Simulation summary

With r2SCAN meta-GGA, we obtain for the (230) surface of Al3SiCN3 (Pmn21) a surface energy per unit area of 2.12 J m⁻².
Calculations on Be2W3O8 (beryllium tungsten oxide) (P63mc) with HSE06 hybrid DFT yield a theoretical smallest direct band-gap energy Eg,dir of 2.81 eV and a theoretical band gap including spin-orbit coupling of 2.67 eV.
With r2SCAN meta-GGA, we obtain for Ba2Te7O16 (P1) a formation enthalpy of -1.43 eV/atom.
Calculations on K5(O2)Br3 (C2/m) with r²SCAN+rVV10 yield a modulus of elasticity in shear of 7 GPa and a Young's modulus E of 19 GPa.
Calculations on aluminum orthovanadate (Cmm2) with r2SCAN meta-GGA yield a theoretical smallest direct band-gap energy Eg,dir of 1.97 eV.
With r2SCAN meta-GGA, we obtain for Be3CoS4 (beryllium cobalt sulfide) (Pmn21) (temperature: 300) (remark: without scattering by spins) a largest principal value of the r2SCAN BTE lattice thermal conductivity tensor at room temperature of 38.94 W/(m·K), an isotopically pure average lattice thermal conductivity at room temperature (r2SCAN, BTE) of 37.45 W/(m·K), a phononic thermal conductivity κph parallel to the crystallographic a axis at room temperature from the BTE at the r2SCAN level of 37.01 W/(m·K), a b-axis lattice thermal conductivity at room temperature from the Boltzmann transport equation with r2SCAN of 34.47 W/(m·K) and a lattice thermal conductivity along the c axis at room temperature (BTE, r2SCAN) of 38.94 W/(m·K).
With r2SCAN meta-GGA, we obtain for NaAs (sodium arsenide) (P4/mmm) a formation enthalpy of -0.34 eV/atom. When NaAs (P212121) is measured, the formation enthalpy is -96.2 kJ/mol (single crystal, 298.15 K).
With r2SCAN meta-GGA, we obtain for ZrSnO4 (zirconium tin oxide) (Pca21) a compression modulus of 179 GPa.
With HSE06+D3, we obtain for Li2Mg2S3 (lithium magnesium sulfide) (P63/mmc) a magnetic moment per atom of 0.00 μ_B/atom.
Calculations on RaLa4Ti4O15 (radium lanthanum titanium oxide) (P-3c1) with r2SCAN meta-GGA yield a theoretical Eg of 3.07 eV.
Calculations on the (10-10) surface of Ta4CN3 (P-6m2) with r2SCAN meta-GGA yield a surface energy per unit area of 2.79 J m⁻².
With r²SCAN+rVV10, we obtain for the (001) surface of Pt3Hf3Re8Se12S16 (P-1) a surface energy per unit area of 0.15 J m⁻².